First-principles data

## KLi2P (space group R3m)
PBEsol+SOC results
average electron effective mass: 0.20 mₑ

## La3H3I2ClBr3 (space group Cm)
r2SCAN+D3(BJ) results
calculated E_g: 3.91 eV